Computed values

When an added F atom (bonded to 1 Si at 1.60 Å; 0.5 Å into the amorphous SiO2 from the interface) at a Si dangling bond (backed by three Si, a centre of the Pb family) with added F (charge 0; 0.1 Å into the Si0.75Ge0.25 from the interface) in a stack of SiO2 on Si0.75Ge0.25(110) strained to Si is calculated with DFT-HSE06 (remark: one small model of the interface), the intrinsic-atomic-orbital (IAO) charge of F (ground state) is -0.53 e.